First-principles data

Ti2SnSe6 (P-31m) by rev-vdW-DF2 => elastic stiffness constant C33 34.46 GPa, elastic stiffness constant C44 12.87 GPa, Poisson's ratio from the Hill-averaged bulk and shear moduli 0.298
Os4Rh5 (I4/mmm), on the lattice of Os4Pt5 by PBEsol => elastic stiffness constant C33 439.5 GPa, elastic stiffness constant C44 206.3 GPa, Poisson's ratio from the Hill-averaged bulk and shear moduli 0.220, speed of sound (longitudinal, polycrystalline) 5.423 km s⁻¹, S-wave velocity of the polycrystalline material 3.249 km s⁻¹, Debye characteristic temperature from elastic data 438.4 K
ordered Ir₃In₀.₅Al₀.₅ (P4/mmm) by PBEsol => elastic stiffness constant C33 368.1 GPa, elastic stiffness constant C44 148.0 GPa, Poisson's ratio from the Hill-averaged bulk and shear moduli 0.342, speed of sound (longitudinal, polycrystalline) 4.819 km s⁻¹, S-wave velocity of the polycrystalline material 2.362 km s⁻¹, Debye characteristic temperature from elastic data 323.2 K
YRh₂Al₂ intermetallic (I4/mmm) by PBEsol => elastic stiffness constant C33 179.3 GPa, elastic stiffness constant C44 31.84 GPa, Poisson's ratio from the Hill-averaged bulk and shear moduli 0.402, speed of sound (longitudinal, polycrystalline) 5.021 km s⁻¹, S-wave velocity of the polycrystalline material 2.031 km s⁻¹, Debye characteristic temperature from elastic data 264.3 K
ZrAlNi6 (P4/mmm) by PBEsol => elastic stiffness constant C33 273.2 GPa, elastic stiffness constant C44 122.2 GPa, Poisson's ratio from the Hill-averaged bulk and shear moduli 0.311, speed of sound (longitudinal, polycrystalline) 6.118 km s⁻¹, S-wave velocity of the polycrystalline material 3.207 km s⁻¹, Debye characteristic temperature from elastic data 469.5 K
BaAu₂ intermetallic (P6/mmm) by SOGGA11 => elastic stiffness constant C33 36.68 GPa, elastic stiffness constant C44 17.34 GPa, Poisson's ratio from the Hill-averaged bulk and shear moduli 0.315, speed of sound (longitudinal, polycrystalline) 2.385 km s⁻¹, S-wave velocity of the polycrystalline material 1.238 km s⁻¹, Debye characteristic temperature from elastic data 133.8 K
Li₃TaSSe₃ (R3m) by PBEsol => elastic stiffness constant C33 14.97 GPa, elastic stiffness constant C44 10.24 GPa, Poisson's ratio from the Hill-averaged bulk and shear moduli 0.270, speed of sound (longitudinal, polycrystalline) 2.323 km s⁻¹, S-wave velocity of the polycrystalline material 1.304 km s⁻¹, Debye characteristic temperature from elastic data 140.3 K
CsFeF₆ (cesium iron fluoride) (R-3m) by PBEsol => elastic stiffness constant C33 34.02 GPa, elastic stiffness constant C44 2.87 GPa, largest atomic spin magnetic moment 2.302 μ_B, speed of sound (longitudinal, polycrystalline) 2.513 km s⁻¹, S-wave velocity of the polycrystalline material 1.271 km s⁻¹, Debye characteristic temperature from elastic data 165.0 K
Ti₆C (titanium carbide) (P-31m) by HSE06 => elastic stiffness constant C33 299.3 GPa, elastic stiffness constant C44 89.35 GPa, Poisson's ratio from the Hill-averaged bulk and shear moduli 0.228, speed of sound (longitudinal, polycrystalline) 7.714 km s⁻¹, S-wave velocity of the polycrystalline material 4.577 km s⁻¹, Debye characteristic temperature from elastic data 603.7 K
Ca₂LiGa₃Al₄ intermetallic (P-4m2) by r2SCAN => elastic stiffness constant C33 133.1 GPa, elastic stiffness constant C44 45.31 GPa, Poisson's ratio from the Hill-averaged bulk and shear moduli 0.206, speed of sound (longitudinal, polycrystalline) 5.849 km s⁻¹, S-wave velocity of the polycrystalline material 3.557 km s⁻¹, Debye characteristic temperature from elastic data 431.7 K
W3In (P4/mmm) by r2SCAN => elastic stiffness constant C33 259.3 GPa, elastic stiffness constant C44 128.4 GPa, Poisson's ratio from the Hill-averaged bulk and shear moduli 0.306, speed of sound (longitudinal, polycrystalline) 4.482 km s⁻¹, S-wave velocity of the polycrystalline material 2.370 km s⁻¹, Debye characteristic temperature from elastic data 306.1 K
CdZrN2 (I41/amd), on the lattice of MgZrN2 by PBEsol => elastic stiffness constant C33 454.3 GPa, elastic stiffness constant C44 88.87 GPa, Poisson's ratio from the Hill-averaged bulk and shear moduli 0.339, speed of sound (longitudinal, polycrystalline) 7.393 km s⁻¹, S-wave velocity of the polycrystalline material 3.645 km s⁻¹, Debye characteristic temperature from elastic data 543.3 K
ScZrNi4Al2 (P-6m2) by PBEsol => elastic stiffness constant C33 208.2 GPa, elastic stiffness constant C44 52.90 GPa, Poisson's ratio from the Hill-averaged bulk and shear moduli 0.332, speed of sound (longitudinal, polycrystalline) 5.940 km s⁻¹, S-wave velocity of the polycrystalline material 2.982 km s⁻¹, Debye characteristic temperature from elastic data 411.2 K
SrHF (P4/nmm) by PBEsol => elastic stiffness constant C33 93.02 GPa, elastic stiffness constant C44 28.80 GPa, Poisson's ratio from the Hill-averaged bulk and shear moduli 0.259, speed of sound (longitudinal, polycrystalline) 5.015 km s⁻¹, S-wave velocity of the polycrystalline material 2.861 km s⁻¹, Debye characteristic temperature from elastic data 374.7 K
CaAl₂Te₄ (calcium aluminum telluride) (I422) by r2SCAN => elastic stiffness constant C33 83.08 GPa, elastic stiffness constant C44 19.58 GPa, Poisson's ratio from the Hill-averaged bulk and shear moduli 0.308
VIr₄Pd₃ intermetallic (I4/mmm), same cell size and shape as VIr₄Ni₃ by r2SCAN => elastic stiffness constant C33 674.0 GPa, elastic stiffness constant C44 288.3 GPa, Poisson's ratio from the Hill-averaged bulk and shear moduli 0.316, speed of sound (longitudinal, polycrystalline) 6.385 km s⁻¹, S-wave velocity of the polycrystalline material 3.314 km s⁻¹, Debye characteristic temperature from elastic data 473.5 K
TlVF₆ (thallium vanadium fluoride) (R-3), same cell size and shape as TlCrF₆ by HSE06 (remark: doubtful) => elastic stiffness constant C33 71.08 GPa, elastic stiffness constant C44 8.77 GPa, Poisson's ratio from the Hill-averaged bulk and shear moduli 0.365, speed of sound (longitudinal, polycrystalline) 3.049 km s⁻¹, S-wave velocity of the polycrystalline material 1.405 km s⁻¹, Debye characteristic temperature from elastic data 193.8 K
AgCu₂AsSe₄ (I-42m), same cell size and shape as AgCu₂SbSe₄ by PBEsol => elastic stiffness constant C33 65.88 GPa, elastic stiffness constant C44 27.12 GPa, Poisson's ratio from the Hill-averaged bulk and shear moduli 0.322, speed of sound (longitudinal, polycrystalline) 3.772 km s⁻¹, S-wave velocity of the polycrystalline material 1.933 km s⁻¹, Debye characteristic temperature from elastic data 225.0 K
WRu8 (I4/mmm) by r2SCAN => elastic stiffness constant C33 483.9 GPa, elastic stiffness constant C44 235.2 GPa, Poisson's ratio from the Hill-averaged bulk and shear moduli 0.276, speed of sound (longitudinal, polycrystalline) 6.522 km s⁻¹, S-wave velocity of the polycrystalline material 3.629 km s⁻¹, Debye characteristic temperature from elastic data 501.4 K
Zr₂Ti₄TaMoGe₄ (I4mm) by PBEsol => elastic stiffness constant C33 309.1 GPa, elastic stiffness constant C44 64.83 GPa, Poisson's ratio from the Hill-averaged bulk and shear moduli 0.325, speed of sound (longitudinal, polycrystalline) 5.532 km s⁻¹, S-wave velocity of the polycrystalline material 2.817 km s⁻¹, Debye characteristic temperature from elastic data 369.6 K
ZnSiO₃ ilmenite by PBEsol => elastic stiffness constant C33 310.7 GPa, elastic stiffness constant C44 27.59 GPa, Poisson's ratio from the Hill-averaged bulk and shear moduli 0.349, speed of sound (longitudinal, polycrystalline) 7.575 km s⁻¹, S-wave velocity of the polycrystalline material 3.646 km s⁻¹, Debye characteristic temperature from elastic data 586.0 K
tetradymite-type Bi₂SeTe₂ by optB88-vdW => elastic stiffness constant C33 33.42 GPa, elastic stiffness constant C44 17.77 GPa, Poisson's ratio from the Hill-averaged bulk and shear moduli 0.252
CuReO4 (I41cd) by PBEsol => elastic stiffness constant C33 65.56 GPa, elastic stiffness constant C44 13.94 GPa, Poisson's ratio from the Hill-averaged bulk and shear moduli 0.379, speed of sound (longitudinal, polycrystalline) 3.200 km s⁻¹, S-wave velocity of the polycrystalline material 1.415 km s⁻¹, Debye characteristic temperature from elastic data 193.5 K
TaAu₆Sb (tantalum gold antimonide) (P4/mmm), same cell size and shape as TaPd₆Sb by PBEsol => elastic stiffness constant C33 359.3 GPa, elastic stiffness constant C44 47.09 GPa, Poisson's ratio from the Hill-averaged bulk and shear moduli 0.440, speed of sound (longitudinal, polycrystalline) 4.418 km s⁻¹, S-wave velocity of the polycrystalline material 1.448 km s⁻¹, Debye characteristic temperature from elastic data 196.9 K
RbBiS₂ (rubidium bismuth sulfide) (R-3m) by PBEsol => elastic stiffness constant C33 69.34 GPa, elastic stiffness constant C44 26.87 GPa, Poisson's ratio from the Hill-averaged bulk and shear moduli 0.262, speed of sound (longitudinal, polycrystalline) 3.716 km s⁻¹, S-wave velocity of the polycrystalline material 2.111 km s⁻¹, Debye characteristic temperature from elastic data 230.1 K
TeBiCl (P3m1) by PBEsol+D3 (remark: doubtful: it relaxed to a cell whose proportions differ from the given one's by over 8%) => elastic stiffness constant C33 39.33 GPa, elastic stiffness constant C44 24.27 GPa, Poisson's ratio from the Hill-averaged bulk and shear moduli 0.283
ZrPt₅Ag₂ intermetallic (I4/mmm) by PBEsol => elastic stiffness constant C33 262.8 GPa, elastic stiffness constant C44 91.46 GPa, Poisson's ratio from the Hill-averaged bulk and shear moduli 0.337, speed of sound (longitudinal, polycrystalline) 4.308 km s⁻¹, S-wave velocity of the polycrystalline material 2.137 km s⁻¹, Debye characteristic temperature from elastic data 284.0 K
NbPt (P4/nmm), on the lattice of NbCu by PBEsol => elastic stiffness constant C33 572.6 GPa, elastic stiffness constant C44 147.4 GPa, Poisson's ratio from the Hill-averaged bulk and shear moduli 0.396
delafossite ScCuO₂ (R-3m) by HSE06 => elastic stiffness constant C33 383.6 GPa, elastic stiffness constant C44 19.65 GPa, Poisson's ratio from the Hill-averaged bulk and shear moduli 0.349, speed of sound (longitudinal, polycrystalline) 6.832 km s⁻¹, S-wave velocity of the polycrystalline material 3.286 km s⁻¹, Debye characteristic temperature from elastic data 469.3 K
Ti4MnMoNi2 (P4/mmm) by r2SCAN => elastic stiffness constant C33 307.4 GPa, elastic stiffness constant C44 39.51 GPa, Poisson's ratio from the Hill-averaged bulk and shear moduli 0.349, speed of sound (longitudinal, polycrystalline) 6.095 km s⁻¹, S-wave velocity of the polycrystalline material 2.938 km s⁻¹, Debye characteristic temperature from elastic data 409.2 K
HfFePtSi₂ (hafnium iron platinum silicide) (I-4m2), same cell size and shape as HfFeNiSi₂ by PBEsol => elastic stiffness constant C33 503.2 GPa, elastic stiffness constant C44 121.7 GPa, Poisson's ratio from the Hill-averaged bulk and shear moduli 0.317, speed of sound (longitudinal, polycrystalline) 6.187 km s⁻¹, S-wave velocity of the polycrystalline material 3.200 km s⁻¹, Debye characteristic temperature from elastic data 451.9 K
SrCd₂Bi₂ intermetallic (P-3m1) by PBEsol => elastic stiffness constant C33 55.56 GPa, elastic stiffness constant C44 6.38 GPa, Poisson's ratio from the Hill-averaged bulk and shear moduli 0.354, speed of sound (longitudinal, polycrystalline) 2.644 km s⁻¹, S-wave velocity of the polycrystalline material 1.257 km s⁻¹, Debye characteristic temperature from elastic data 133.2 K